Simulation summary

polar Pca2₁ ZrO₂ containing Sc on 6.25% of cation sites together with compensating O-site vacancies on 1.56% of O sites (biaxially strained (-1%) (001) film, single Zr₃₀Sc₂O₆₃ SQS, coherent polarization reversal, O-crossing path through Pbcm (cation planes traversed)) was studied in r²SCAN+rVV10, where its mean anion–cation relative displacement equals 0.703 Å and its average effective charge carried by an anion during switching equals -1.98 e.
Al,Nb-codoped polar orthorhombic HfO₂ (Pca2₁) with 6.25% Al and 6.25% Nb on the cation sites (zero external stress, single Hf₂₈Al₂Nb₂O₆₄ SQS cell, concerted ferroelectric switching by O migration across the cation layers via Pbcm) was studied in r²SCAN+rVV10, where its mean anion–cation relative displacement equals 0.744 Å and its average effective charge carried by an anion during switching equals -2.03 e.
Al–Ce co-doped polar o-phase Hf₀.₅Zr₀.₅O₂ (Pca2_1) with Al on 6.25% and Ce on 3.12% of cation sites, compensated by vacancies on 1.56% of O sites (0 GPa, one Zr₁₅Hf₁₄Al₂CeO₆₃ quasirandom supercell, spatially uniform +P to −P switching, tetragonal pathway) was studied in r²SCAN+rVV10 (remark: the tetragonal structure is distorted), where its mean anion–cation relative displacement equals 0.497 Å and its average effective charge carried by an anion during switching equals -1.94 e.
polar Pca2₁ HfO₂ containing Ca on 3.12% of cation sites together with compensating O-site vacancies on 1.56% of O sites ((001) epitaxial film, biaxial strain of -1%, alloy modelled by one Hf₃₁CaO₆₃ SQS, spatially uniform switching where the spacer layers turn polar and the polar layers turn into spacers) was studied in r²SCAN+rVV10, where its mean anion–cation relative displacement equals 0.558 Å and its average effective charge carried by an anion during switching equals -1.99 e.
Within r²SCAN+rVV10, Gd–Sc co-doped polar o-phase HfO₂ (Pca2_1) with Gd on 3.12% and Sc on 3.12% of cation sites, compensated by vacancies on 1.56% of O sites (zero external stress, single Hf₃₀GdScO₆₃ SQS cell, concerted ferroelectric switching by O migration across the cation layers via Pbcm) is found to have a mean anion–cation relative displacement of 0.700 Å and an average effective charge carried by an anion during switching of -2.03 e.
Within r²SCAN+rVV10, polar orthorhombic (Pca21) ZrO2 with Sc on 6.25% of the cation sites and compensating vacancies on 1.56% of the O sites (stress-free, one quasi-random Zr30Sc2O63 cell, uniform polarization reversal with oxygen crossing the cation planes, through Pbcm) is found to have a mean anion–cation relative displacement of 0.710 Å and an average effective charge carried by an anion during switching of -2.01 e.
polar Pca2₁ ZrO₂ containing Ca on 3.12% of cation sites together with compensating O-site vacancies on 1.56% of O sites ((111) epitaxial film, biaxial strain of 0%, alloy modelled by one Zr₃₁CaO₆₃ SQS, spatially uniform switching where the spacer layers turn polar and the polar layers turn into spacers) was studied in r²SCAN+rVV10, where its mean anion–cation relative displacement equals 0.539 Å and its average effective charge carried by an anion during switching equals -1.97 e.
Within r²SCAN+rVV10, wurtzite GaN with 16.7% Zn and 16.7% Ti on the cation sublattice (zero pressure, single Ga₃₂Zn₈Ti₈N₄₈ SQS realization, uniform (no nucleation or domain walls) switching through the layered hexagonal structure) is found to have a mean anion–cation relative displacement of 1.258 Å and an average effective charge carried by an anion during switching of -2.98 e.
polar orthorhombic (Pca21) HfO2 with Y on 3.12% of the cation sites and F on 1.56% of the anion sites (stress-free, one quasi-random Hf31YO63F cell, uniform polarization reversal with oxygen crossing the cation planes, through Pbcm) was studied in r²SCAN+rVV10, where its mean anion–cation relative displacement equals 0.695 Å and its average effective charge carried by an anion during switching equals -2.01 e.
Within r²SCAN+rVV10, polar orthorhombic (Pca21) HfO2 with Si on 6.25% of the cation sites ((111) film at +1% biaxial strain, one quasi-random Hf30Si2O64 cell, uniform polarization reversal with the polar and spacer layers swapping roles) is found to have a mean anion–cation relative displacement of 0.411 Å and an average effective charge carried by an anion during switching of -1.89 e.
cerium-doped Hf₀.₅Zr₀.₅O₂ in the polar Pca2_1 phase, Ce on 12.5% of cation sites (zero external stress, single Hf₁₄Zr₁₄Ce₄O₆₄ SQS cell, concerted ferroelectric switching by O migration across the cation layers via Pbcm) was studied in r²SCAN+rVV10, where its mean anion–cation relative displacement equals 0.746 Å and its average effective charge carried by an anion during switching equals -2.04 e.
polar orthorhombic (space group No. 29) Hf₀.₅Zr₀.₅O₂ with Ge on 6.25% of cation sites and uncompensated V_O on 3.12% of the O sublattice (zero external stress, single Hf₁₅Zr₁₅Ge₂O₆₂ SQS cell, concerted ferroelectric switching by O migration across the cation layers via Pbcm) was studied in r²SCAN+rVV10, where its mean anion–cation relative displacement equals 0.753 Å and its average effective charge carried by an anion during switching equals -2.07 e.
polar orthorhombic (space group No. 29) Hf₀.₅Zr₀.₅O₂ with Sn on 6.25% of cation sites and uncompensated V_O on 1.56% of the O sublattice (0 GPa, one Hf₁₅Zr₁₅Sn₂O₆₃ quasirandom supercell, spatially uniform +P to −P switching, tetragonal pathway) was studied in r²SCAN+rVV10, where its mean anion–cation relative displacement equals 0.518 Å and its average effective charge carried by an anion during switching equals -1.99 e.
Within r²SCAN+rVV10, titanium-doped ZrO₂ in the polar Pca2_1 phase, Ti on 12.5% of cation sites (stress-free cell, one SQS of composition Zr₂₈Ti₄O₆₄, uniform +P to -P reversal, polar ↔ spacer layers) is found to have a mean anion–cation relative displacement of 0.527 Å and an average effective charge carried by an anion during switching of -1.97 e.
wurtzite AlN with Be on 2.08% of the cation sites and O on 2.08% of the anion sites (stress-free, one quasi-random Al47BeN47O cell, uniform polarization reversal through the layered hexagonal structure) was studied in r²SCAN+rVV10, where its mean anion–cation relative displacement equals 1.180 Å and its average effective charge carried by an anion during switching equals -2.94 e.
Within r²SCAN+rVV10, polar orthorhombic (Pca21) Hf0.5Zr0.5O2 ((001) film at -2% biaxial strain, one quasi-random Hf16Zr16O64 cell, uniform polarization reversal through the tetragonal structure) is found to have a mean anion–cation relative displacement of 0.606 Å and an average effective charge carried by an anion during switching of -2.03 e.
polar orthorhombic (Pca21) HfO2 ((001) film at -2% biaxial strain, uniform polarization reversal with the polar and spacer layers swapping roles) was studied in r²SCAN+rVV10, where its mean anion–cation relative displacement equals 0.602 Å and its average effective charge carried by an anion during switching equals -2.02 e.
Within r²SCAN+rVV10, polar Pca2₁ Hf₀.₅Zr₀.₅O₂ containing Y on 6.25% of cation sites together with compensating O-site vacancies on 1.56% of O sites (biaxially strained (+3%) (111) film, single Hf₁₅Zr₁₅Y₂O₆₃ SQS, coherent polarization reversal, O-crossing path through Pbcm (cation planes traversed)) is found to have a mean anion–cation relative displacement of 0.812 Å and an average effective charge carried by an anion during switching of -2.02 e.
Within r²SCAN+rVV10, wurtzite Ga₀.₇₅Sc₀.₂₅N doped with 8.33% Lu on the cation sites (zero pressure, single Ga₃₂Sc₁₂Lu₄N₄₈ SQS realization, uniform (no nucleation or domain walls) switching through the layered hexagonal structure) is found to have a mean anion–cation relative displacement of 1.172 Å and an average effective charge carried by an anion during switching of -3.02 e.
O-deficient orthorhombic Pca2_1 HfO₂ with uncompensated vacancies on 6.25% of the O sites (Hf₃₂O₆₀ simulation cell under stress-free conditions, homogeneous 180° switching through the Pbcm structure with oxygen crossing the metal-atom planes) was studied in r²SCAN+rVV10, where its mean anion–cation relative displacement equals 0.697 Å and its average effective charge carried by an anion during switching equals -2.06 e.
polar Pca2₁ Hf₀.₅Zr₀.₅O₂ containing Ca on 3.12% of cation sites together with compensating O-site vacancies on 1.56% of O sites ((001) epitaxial film, biaxial strain of -1%, alloy modelled by one Zr₁₆Hf₁₅CaO₆₃ SQS, spatially uniform switching where the spacer layers turn polar and the polar layers turn into spacers) was studied in r²SCAN+rVV10, where its mean anion–cation relative displacement equals 0.552 Å and its average effective charge carried by an anion during switching equals -2.00 e.
wurtzite GaN doped with 8.33% Lu on the cation sites (biaxially strained (+2%) (0001) film, single Ga₄₄Lu₄N₄₈ SQS, coherent polarization reversal through the layered hexagonal phase) was studied in r²SCAN+rVV10, where its mean anion–cation relative displacement equals 1.185 Å and its average effective charge carried by an anion during switching equals -3.05 e.
carbon-doped HfO₂ in the polar Pca2_1 phase, C on 3.12% of cation sites (zero external stress, single Hf₃₁CO₆₄ SQS cell, concerted ferroelectric switching by O migration across the cation layers via Pbcm) was studied in r²SCAN+rVV10, where its mean anion–cation relative displacement equals 0.714 Å and its average effective charge carried by an anion during switching equals -2.03 e.
Within r²SCAN+rVV10, wurtzite GaN with 25% Ca and 25% Hf on the cation sublattice (zero pressure, single Ga₂₄Ca₁₂Hf₁₂N₄₈ SQS realization, uniform (no nucleation or domain walls) switching through the layered hexagonal structure) is found to have a mean anion–cation relative displacement of 1.083 Å and an average effective charge carried by an anion during switching of -3.10 e.